Simulation summary

r2SCAN0 predicts that monoclinic Ga₂InAsP₂ (Cc) (remark: doubtful: it includes the strain energy of another functional's geometry) has an enthalpy of mixing ΔH_mix from the Cc end members Ga₃AsP₂ and In₃AsP₂ of 17.64 meV/atom.